Simulation summary

| Compound | Space group | System | Functional | Remark | Result |
|---|---|---|---|---|---|
| Al4InAsSb4(11-20) | R3m | 8.7 Å film | HSE | - | calculated direct gap Eg,dir 1.793 eV |
| Ga4Cu2Au3Ag | Amm2 | - | r2SCAN+SOC | - | DOS within ~0.4 eV of EF 0.291 states/eV per atom |
| MnMgO2 | C2/m | V_Mg[0] defect, 32-atom cell, from the pure elements | SOGGA11 | doubtful: it includes the strain energy of another functional's geometry | E_f 2.3 eV |
| Sc5Bi | Cmmm | (100) surface, 8.9 Å film | GAM | - | work function φ 3.1 eV |
| MnTi2Te6 | C2/m | - | HSE | - | calculated bandgap energy 0.0 eV |
| WMoSc4O12 | Amm2 | - | MGGAC | doubtful | harmonic mean of the directional hole effective masses 1.939 mₑ |
| Zn3Mg2S4Se(010) | Cm | 3.9 Å film | HSE | - | calculated direct gap Eg,dir 4.122 eV |
| SnAg2Pd3 | P2/m | In_Pd defect (next to 6 Ag, 4 Pd and 2 Sn), 1 in 12 | GGA-PBEsol | - | DOS within ~0.4 eV of EF 0.359 states/eV per atom |
| ordered In0.25Ga0.75Se | - | V_In[0] defect in a sheet, 32-atom cell | r²SCAN | - | net μ_spin per cell 1 μB; largest on-site spin moment 0.200 μB |
| CaLaRh4In2 | P-6m2 | (11-20) surface, 6.8 Å film | HSE | doubtful: it includes the strain energy of another functional's geometry | surface energy per unit area 1.2 J/m2 |
| InAl3Ga4Mn4 | Imm2 | - | GGA-PBEsol | - | mean separation ⟨d⟩ between indium and its 10 closest neighbors 2.776 Å |
| SrPdF6 | R-3 | O substituting for F, 1 in 24 | HSE | - | calculated occupied-unoccupied gap 3.389 eV; net μ_spin per cell 1 μB; largest on-site spin moment 0.822 μB |
| Ga3As2Sb(110) | Cmc21 | 8.1 Å film | GGA-PBEsol | - | electron affinity 3.8 eV |
| Ta5CN4 | P-6m2 | P_N defect (site 2 of 2), 1 in 16 | OFR2 | - | DOS within ~0.4 eV of EF 0.312 states/eV per atom |
| Ti2TaGe | P4/mmm | In substituting for Ge, 1 in 8 | r²SCAN | - | DOS within ~0.4 eV of EF 0.812 states/eV per atom |
| Ni3CoFe2(10-10) | P-3m1 | 6.4 Å film | r²SCAN | - | magnetization M 1.6 μB per atom |
| wurtz-stannite Cu2MgSiS4 | - | Ta_Mg defect, 1 in 4 | r2SCAN+D3(BJ) | - | net μ_spin per cell 1 μB; largest on-site spin moment 0.539 μB |
| SbGaTe3 | P21/m | sheet, 2 layers | r2SCAN+D3(BJ) | - | electron affinity 4.5 eV |
| Si8C7Ge | F-43m | B_C defect (site 2 of 2), 1 in 28 | r²SCAN | - | substitution energy E_sub 1.0 eV |
| Zn5MgO6 | P2 | V_Zn[0] defect (site 2 of 3), 24-atom cell, from the pure elements | PBEsol+D3(BJ) | doubtful: it includes the strain energy of another functional's geometry | E_f 6.2 eV |
| ordered Hf0.375Zr0.625N | P-1 | S_N defect (site 2 of 4), 1 in 16 | r²SCAN | - | cell parameter a 3.255 Å; lattice parameter b 5.662 Å; unit cell dimension c 10.80 Å; avg. dopant–NN distance (6 neighbors) 2.494 Å; atomic volume change ΔΩ/Ω0 3.060 % |
| ZnGeN2 | I-42d | (110) surface, 4.8 Å film | SOGGA | - | valence band maximum below the vacuum level 5.7 eV |
| Cu5Ge | R32 | V_Cu[0] defect (next to 9 Cu and 3 Ge), 24-atom cell | r²SCAN | - | average displacement of first-nearest-neighbor atoms away from the defect site -0.030 Å; greatest distance moved by any host atom 0.066 Å |
| Ti4N | Cmmm | - | GGA-PBEsol | - | enthalpy of formation -0.8 eV/atom |